compound; symmetry; method; result
Ca2IrSi; Amm2, orthorhombic; DFT-r2SCAN; calculated bandgap energy 0.00 eV
Cs4Ag6S5; P31m, trigonal; r²SCAN+rVV10; "occupation n_5p per Cs atom 6.0; occupied Cs 5p band centre relative to the VBM -8.01 eV; occupation n_4d per Ag atom 9.8; occupied Ag 4d band centre relative to the VBM -3.52 eV; occupation n_3p per S atom 5.0; occupied S 3p band centre relative to the VBM -1.79 eV"
Mg3PtAu2; P4/mmm, tetragonal; DFT-r2SCAN; formation energy from the elements -0.70 eV atom⁻¹
C24H38Cu4I6N4O4; P-1; r²SCAN+rVV10; "occupation n_2p per C atom 2.6; occupied C 2p band centre relative to the VBM -6.87 eV; occupation n_2p per O atom 4.2; occupied O 2p band centre relative to the VBM -5.39 eV; occupation n_5p per I atom 5.5; occupied I 5p band centre relative to the VBM -2.50 eV"
Ba2VN3; Cmcm, orthorhombic; DFT-r2SCAN; V/N 19.1 Å3/atom
Pb6LaO7Br; Cmcm, orthorhombic; r²SCAN+rVV10; average electron effective mass 0.38 m0
K3Fe2(PO4)3; C2/c, monoclinic; r²SCAN+U; hole effective mass m_h* at 6° from [001] 22 m0
YCo3Ni2; P6/mmm, hexagonal; DFT-r2SCAN; "closest Co–Co contact distance 2.43 Å; closest Co–Ni contact distance 2.44 Å; closest Y–Ni contact distance 2.81 Å"
Ti4W2Si3C3; C2/c, monoclinic; DFT-r2SCAN; "reflectance at a wavelength of 450 nm 44 %; reflectance at a wavelength of 550 nm 47 %; reflectance at a wavelength of 633 nm 50 %; reflectance at a wavelength of 650 nm 50 %"
C17H13N; C2/c, monoclinic; r²SCAN+rVV10; V/N 9.5 Å3/atom
BaCa2YAu4; R-3m, rhombohedral; DFT-r2SCAN; "ε_1 at 633 nm -3.9; imaginary relative permittivity (2nk) at 633 nm 8.0"
CaLa2RuC4; C2/m; DFT-r2SCAN; "absorption cross section per unit volume of a small sphere in water from 400 to 700 nm 21 μm²/μm³; absorption cross section per unit volume of a small sphere in water from 700 to 1350 nm 7.0 μm²/μm³"
Zr2TiPt4Sb4; I-42m, tetragonal; DFT-r2SCAN; V/N 22.6 Å3/atom
RaFe2CmO5; P4/mmm, tetragonal; r²SCAN+U; maximum integrated spin magnetization within an atomic sphere 6.52 μB
Sc3Hf3FeAs2; P-62m, hexagonal; DFT-r2SCAN; "ρλ product along the least favorable axis 43.3 ×10⁻¹⁶ Ω m²; degree of transport spin polarisation 44 %"
In4GaSn2; R-3m, rhombohedral; DFT-r2SCAN; "In 5s PDOS at E_F (states/eV/In atom) 0.11; In 5p PDOS at E_F (states/eV/In atom) 0.30; Ga 4s PDOS at E_F (states/eV/Ga atom) 0.065; Ga 4p PDOS at E_F (states/eV/Ga atom) 0.45; Sn 5s PDOS at E_F (states/eV/Sn atom) 0.068; Sn 5p PDOS at E_F (states/eV/Sn atom) 0.41"
NbInSb; Fddd, orthorhombic; DFT-r2SCAN; "average Bader volume of Nb 17.1 Å³; average Bader volume of In 23.1 Å³; average Bader volume of Sb 27.3 Å³"
Sc4Cu3Zn; Pmmm, orthorhombic; DFT-r2SCAN; "occupation n_3d per Sc atom 2.0; occupied Sc 3d band centre relative to E_F -1.83 eV; occupation n_3d per Cu atom 9.7; occupied Cu 3d band centre relative to E_F -3.34 eV; occupation n_3d per Zn atom 9.9; occupied Zn 3d band centre relative to E_F -7.30 eV"
BaCa2LaTe4; P2/m, monoclinic; r²SCAN+rVV10; "shear modulus μ 24.5 GPa; modulus of elasticity 61.7 GPa; Poisson's ratio ν 0.26; D_calc 5.18 g/cc; bulk modulus under hydrostatic loading 42.9 GPa; universal anisotropy index A^U 1.6"
SrNiP; P63/mmc; DFT-r2SCAN; V/N 19.8 Å3/atom
ScZr5Au6; Cm, monoclinic; DFT-r2SCAN; "closest Sc–Au contact distance 2.79 Å; closest Zr–Au contact distance 2.83 Å"
Na3Mn(CO3)(PO4); P21/m, monoclinic; r²SCAN+U; "occupation n_2p per O atom 5.0; occupied O 2p band centre relative to the VBM -3.89 eV"
half-Heusler ScNiBi; F-43m, cubic; DFT-HSE06; "calculated minimum direct energy gap 1.30 eV; calculated E_g^SOC 0.19 eV; calculated lowest direct energy gap with spin–orbit effects 0.95 eV"
La2MnCuN; P4/mmm, tetragonal; DFT-r2SCAN; formation energy from the elements -0.65 eV atom⁻¹
Ni3Pd5; P4/mmm; DFT-r2SCAN; formation energy from the elements 0.00 eV atom⁻¹
Rb5LaMo4O16; P2/m, monoclinic; DFT-r2SCAN; "E_above_hull 0.0 meV atom⁻¹; cohesive energy 5.35 eV atom⁻¹; D_calc 4.21 g/cc"
C13H9ClOS; P21, monoclinic; r²SCAN+rVV10; "mean Bader effective charge Q_B of C 0.03 e; mean Bader effective charge Q_B of H 0.09 e; mean Bader effective charge Q_B of O -1.20 e; mean Bader effective charge Q_B of S 0.28 e; mean Bader effective charge Q_B of Cl -0.25 e"
AgBiNiF6; P-31c, trigonal; r²SCAN+U; maximum integrated spin magnetization within an atomic sphere 1.75 μB
Ba3Pd7In2; R-3m, rhombohedral; DFT-r2SCAN; incompressibility 77 GPa
RhPd6Ag; P4/mmm, tetragonal; DFT-r2SCAN; "spectral width of the hyperbolic regime 0.00 eV; interband ε_2 averaged over 800–2500 nm 62"
AgBiCdF6; P-6, hexagonal; r²SCAN shifted to the HSE06 gap+SOC; "direct absorption edge (α = 1 μm⁻¹) 4.65 eV; calculated excess of the optical onset over the energy gap 0.20 eV; direct absorption edge (α = 10 μm⁻¹) 5.52 eV; absorption coefficient at 589 nm from direct transitions 0.00 per μm; ideal solar cell efficiency for a 0.5 μm thick absorber with direct absorption only 0.0 %"
AgBiOSe; P4/nmm, tetragonal; r²SCAN shifted to the HSE06 gap; "refractive index perpendicular to the c axis at 589 nm 3.95; c-axis refractive index at 589 nm 3.68"